ωB97M-V//ωB97X-D3(BJ) run on homogeneous gas-phase silylation step YCl3 + Si2Cl6 → Y(SiCl3)Cl2 + SiCl4 (remark: not checked against measurements; a species has a lower isomer; an atom bridges the metal and another atom in the product) finished: reaction enthalpy at 298 K = 52.9 kJ/mol, Gibbs energy of reaction at 100 °C and 1 bar = 50.0 kJ/mol, Gibbs energy of reaction at 200 °C and 1 bar = 48.9 kJ/mol, Gibbs energy of reaction at 300 °C and 1 bar = 47.6 kJ/mol, Gibbs energy of reaction at 400 °C and 1 bar = 46.3 kJ/mol
ωB97M-V//ωB97X-D3(BJ) run on gas-phase oxidative addition MoHCp(CO)2 + HCl → MoH2CpCl(CO)2 (remark: this method missed its lab check on transition metals' reaction enthalpies) finished: reaction enthalpy at 298 K = -128.8 kJ/mol, Gibbs energy of reaction at 100 °C and 1 bar = -74.2 kJ/mol, Gibbs energy of reaction at 200 °C and 1 bar = -59.5 kJ/mol, Gibbs energy of reaction at 300 °C and 1 bar = -44.8 kJ/mol, Gibbs energy of reaction at 400 °C and 1 bar = -30.2 kJ/mol
r2SCAN-D4//ωB97X-D3(BJ) run on the gas-phase silylation SiH3N(CH3)2 + Si2Cl6 → SiH3SiCl3 + SiCl3N(CH3)2 (remark: not checked against measurements) finished: reaction enthalpy at 298 K = -36.0 kJ/mol
PBE0-D3(BJ)//ωB97X-D3(BJ) run on homogeneous gas-phase silylation step IrCl(CO)3 + SiH2Cl2 → Ir(SiHCl2)(CO)3 + HCl (remark: not checked against measurements) finished: reaction enthalpy at 298 K = 15.3 kJ/mol
PW6B95-D3(BJ)//ωB97X-D3(BJ) run on gas-phase abstraction Rh(C2H4)2(acac) + Br → Rh(CH3C(O)CHC(CH2)O)(C2H4)2 + HBr, acac: acetylacetonate (remark: the same calculation in ωB97M-V missed its lab check on transition metals' reaction enthalpies) finished: reaction enthalpy at 298 K = 26.0 kJ/mol
PBE0-D3(BJ)//ωB97X-D3(BJ) run on the gas-phase abstraction RuH2(PF3)4 + Cl → RuH(PF3)4 + HCl (remark: the same calculation in ωB97M-V missed its lab check on transition metals' reaction enthalpies) finished: reaction enthalpy at 298 K = -116.4 kJ/mol
CCSD(T)//ωB97X-D3(BJ) run on gas-phase reaction Sc(OH)Br2 + H2O → Sc(OH)2Br + HBr (remark: the same calculation in ωB97M-V missed its lab check on transition metals' reaction enthalpies) finished: reaction enthalpy at 298 K = 36.1 kJ/mol
r2SCAN-D4//ωB97X-D3(BJ) (ωB97X-V for some structures) run on gas-phase oxygen transfer Ru(cymene) + N2O → RuO(cymene) + N2, cymene: p-cymene (remark: the same calculation in ωB97M-V missed its lab check on transition metals' reaction enthalpies) finished: reaction enthalpy at 298 K = -341.5 kJ/mol